Calculated properties

* orthorhombic CoSiTi (space group #62), ε_[100] = -2%, uniaxial: CHGNet 0.3.0 (machine-learned potential) volume 13.1 Å³ per atom
* rhombohedral Cu₃S₂Se (space group #160): PET-OMat-S (machine-learned potential) bulk modulus B 78 GPa
* orthorhombic CoFe₅MnNi (space group #71), biaxial ε∥ = -3%, (001) plane: PBEsol cell parameter a 5.383 angstrom, unit cell dimension b 5.453 angstrom, c-axis length 5.870 angstrom, ρ 8.707 g/cm³, mean nearest-neighbor separation 2.413 angstrom, shortest Fe–X distance (X in the first shell) 2.413 angstrom
* monoclinic BiLaO₆Pb₂ (space group #12): SevenNet-0 (machine-learned potential) modulus of rigidity (Hill average) 33.25 GPa, E_Hill 89.67 GPa, polycrystalline Poisson's ratio ν (Hill average) 0.348, longitudinal sound velocity vl (polycrystalline) 4.110 km s⁻¹, transverse elastic wave velocity in the polycrystal 1.983 km s⁻¹, Debye temperature from elastic constants 258.8 K